Q: What does LAK on r2SCAN geometries give for an O atom (of a hydroxyl; neighbours Zn at 2.10 Å (which has 5 O), In at 2.12 Å (6 O), In at 2.25 Å (6 O); H at 0.975 Å; 0.98 Å from the defect) at interstitial H (charge -1; as a hydroxyl; nearest metals Zn at 2.1 Å, Ga at 2.4 Å, In at 2.5 Å, Zn at 2.6 Å and Zn at 2.7 Å) in amorphous InGaZnO4 (remark: such values missed their lab check; a learned potential made the glass; metals trap two of the electrons, and in HSE06 such forms are almost never as stable as charge +1; includes a lasting rearrangement of the glass)?
A: The C_Q(¹⁷O) is -5.84 MHz and the electric-field-gradient (EFG) asymmetry η is 0.58.